Si diffusion along the Rh(111)/O-terminated α-quartz SiO2(0001) coincidence interface (13:4 coincidence cell, rotation angle 13.9°, SiO2 strained by -1.5% and -1.5%) was studied in r²SCAN (remark: this method missed its lab check; an idealized interface), where its energy of the substitutional Si above the most stable state of Si there equals 0.00 eV and its energy of the pair of substitutional Si and a vacancy on Rh sites above the most stable state of Si there equals 2.10 eV.